DFT results

Calculations on interstitial H in diamond cubic Si in Fd-3m (charge 0, spin 1/2, about D3d symmetry, nucleus: Si with 4 Si at 2.36 Å, 6.64 Å from the atom with the most spin, mean of 2 alike) with r2SCAN on HSE06 geometries (remark: this charge is never the stable one; probably depends on the cell's size; the isotropic part lacks core polarization) yield a ²⁹Si isotropic hyperfine coupling constant of -7.43 MHz and a ²⁹Si dipolar hyperfine coupling T (A∥ = a_iso + 2T) of -0.04 MHz.
Calculations on B on Si's site next to a vacancy of N in β-Si3N4 in P63/m (charge +1, spin 1/2, on the N site with 3 Si at a mean 1.73 Å, about Cs symmetry, nucleus: Si with 4 N at 1.72 to 1.75 Å, 2.98 Å from the atom with the most spin, mean of 2 alike) with hybrid DFT (HSE06) (remark: this charge is never the stable one; the isotropic part lacks core polarization) yield a ²⁹Si isotropic hyperfine coupling constant of -7.64 MHz and a ²⁹Si dipolar hyperfine coupling T (A∥ = a_iso + 2T) of -0.49 MHz.
With hybrid DFT (HSE06), we obtain for a Cu atom occupying a Si lattice site (Cu_Si) in orthorhombic Si₂N₂O in Cmc2₁ (charge 0, spin 3/2, about C1 symmetry, nucleus: Si with 1 O at 1.61 Å and 3 N at 1.70 to 1.75 Å, 3.11 Å from the atom with the most spin) (remark: the isotropic part lacks core polarization) a ²⁹Si isotropic hyperfine coupling constant of 10.1 MHz and a ²⁹Si dipolar hyperfine coupling T (A∥ = a_iso + 2T) of -0.38 MHz.
Calculations on a C self-interstitial (Cᵢ) in 4H-SiC (4H polytype, charge +1, spin 1/2, about C1 symmetry, nucleus: Si with 4 C at 1.83 to 1.87 Å, 1.83 Å from the atom with the most spin) with DD-PBE0 on HSE06 geometries (remark: the isotropic part lacks core polarization) yield a ²⁹Si isotropic hyperfine coupling constant of -19.3 MHz and a ²⁹Si dipolar hyperfine coupling T (A∥ = a_iso + 2T) of -2.65 MHz.
With DD-PBE0 on HSE06 geometries, we obtain for the C–O complex (C_Si–Oᵢ) in α-quartz SiO₂ in P3₂21 (charge +1, spin 1/2, about C1 symmetry, nucleus: Si with 4 O at 1.61 Å, 3.2 Å from the atom with the most spin) (remark: the isotropic part lacks core polarization) a ²⁹Si isotropic hyperfine coupling constant of 0.33 MHz and a ²⁹Si dipolar hyperfine coupling T (A∥ = a_iso + 2T) of -0.37 MHz.